Computed values

Calculations on tetragonal Ni1 Se4 Y5 (I4/m) (+0.8% biaxial strain in the (001) plane) with PBEsol+DMFT yield a maximum long-time d-shell magnetic moment in the paramagnetic phase of 0.044 Bohr magnetons, a largest instantaneous d-shell moment m_inst of 1.029 Bohr magnetons and a m*/m_band of 1.020.
Calculations on monoclinic Co6 Ru1 (C2/m) with PBEsol+DMFT yield a maximum long-time d-shell magnetic moment in the paramagnetic phase of 0.588 Bohr magnetons, a largest instantaneous d-shell moment m_inst of 1.580 Bohr magnetons and a m*/m_band of 1.882.
Calculations on trigonal Co3 Hf2 Zn1 (P-3m1) with PBEsol+DMFT yield a maximum long-time d-shell magnetic moment in the paramagnetic phase of 0.411 Bohr magnetons, a largest instantaneous d-shell moment m_inst of 1.456 Bohr magnetons and a m*/m_band of 1.581.
Calculations on Co2Ag3Al3 (P4/mmm) (at 7.5 GPa) with PBEsol+DMFT yield a maximum long-time d-shell magnetic moment in the paramagnetic phase of 0.331 Bohr magnetons, a largest instantaneous d-shell moment m_inst of 1.357 Bohr magnetons and a m*/m_band of 1.597.
Calculations on Mo2FePt9 (P4/mmm) (on the lattice of Cr2FePt9) with PBEsol+DMFT yield a maximum long-time d-shell magnetic moment in the paramagnetic phase of 2.811 Bohr magnetons and a largest instantaneous d-shell moment m_inst of 2.945 Bohr magnetons.
With PBEsol+DMFT, we obtain for orthorhombic Ni1 Rh2 Sr2 (Immm) a maximum long-time d-shell magnetic moment in the paramagnetic phase of 0.299 Bohr magnetons, a largest instantaneous d-shell moment m_inst of 1.084 Bohr magnetons and a m*/m_band of 1.520.
Calculations on TiPd (P4/nmm) with PBEsol+DMFT yield a maximum long-time d-shell magnetic moment in the paramagnetic phase of 0.164 Bohr magnetons, a largest instantaneous d-shell moment m_inst of 1.655 Bohr magnetons and a m*/m_band of 1.164.
With PBEsol+DMFT, we obtain for Lu3TiSn2N2 (P3m1) a maximum long-time d-shell magnetic moment in the paramagnetic phase of 0.204 Bohr magnetons, a largest instantaneous d-shell moment m_inst of 1.581 Bohr magnetons and a m*/m_band of 1.125.
With PBEsol+DMFT, we obtain for Sc5Ni (C2/m) a maximum long-time d-shell magnetic moment in the paramagnetic phase of 0.079 Bohr magnetons, a largest instantaneous d-shell moment m_inst of 1.024 Bohr magnetons and a m*/m_band of 1.032.
With PBEsol+DMFT, we obtain for monoclinic As3 Mo1 Nb1 (C2/m) (-2.4% biaxial strain in the (100) plane) a maximum long-time d-shell magnetic moment in the paramagnetic phase of 0.132 Bohr magnetons, a largest instantaneous d-shell moment m_inst of 1.760 Bohr magnetons and a m*/m_band of 1.102.
Calculations on trigonal Au1 Ni2 Te6 (P-31m) with PBEsol+DMFT yield a maximum long-time d-shell magnetic moment in the paramagnetic phase of 0.091 Bohr magnetons, a largest instantaneous d-shell moment m_inst of 1.009 Bohr magnetons and a m*/m_band of 1.111.
Calculations on cubic Ba1 Cr1 O6 Sn1 Sr1 (F-43m) (-3% biaxial strain in the (001) plane) with PBEsol+DMFT yield a maximum long-time d-shell magnetic moment in the paramagnetic phase of 1.967 Bohr magnetons and a largest instantaneous d-shell moment m_inst of 2.302 Bohr magnetons.